Computed values

We ran HSE06 ΔSCF on a Si atom (bonded to 3 O at 1.63 to 1.64 Å and 1 Si at 2.38 Å; 1.4 Å from the defect's centre; 5.4 Å into the amorphous SiO2 from the interface) at an O vacancy (charge 0; 4.7 Å into the amorphous SiO2 from the interface) in a stack of SiO2 on Si(110) (remark: atoms' shifts narrowly missed their lab check; one small model of the interface; the frozen core made Si's shifts 12% too large in test molecules; includes this model's interface dipole) and found that its binding-energy shift of the Si 2p photoemission line from its mean position in the defect-free Si interior is 3.14 eV.
When As on Si's site next to interstitial Cl in diamond cubic Si in Fd-3m (charge 0, atom: Si with 1 Cl at 2.06 Å and 3 Si at 2.32 to 2.33 Å, 2.1 Å from the defect) is calculated with r2SCAN ΔSCF (remark: such values missed their lab check; one k-point can split like atoms by about 0.3 eV; the frozen core may make Si's shifts 10 to 20% too large), the Si 2p core-level shift relative to the perfect crystal is 0.39 eV, the initial-state Si 2p binding-energy shift with respect to the pristine crystal is 0.35 eV and the screening contribution to the Si 2p binding-energy shift with respect to the pristine crystal is 0.04 eV.
We ran r2SCAN ΔSCF on HSE06 geometries on a Si atom (bonded to 3 O at 1.64 to 1.65 Å and 1 Si at 2.53 Å; 1.3 Å from the defect's centre; 5.8 Å into the amorphous SiO2 from the interface at the C face (000-1) of 4H-SiC) at an O vacancy (charge 0; 5.4 Å into the amorphous SiO2 from the interface at the Si face (0001) of 4H-SiC) in a stack of nitrided SiO2 on the 4H-SiC{0001} faces (remark: atoms' shifts narrowly missed their lab check; one small model of the interface; the frozen core made Si's shifts 12% too large in test molecules) and found that its Si 2p binding energy shift with respect to the same atom without the defect is -0.67 eV.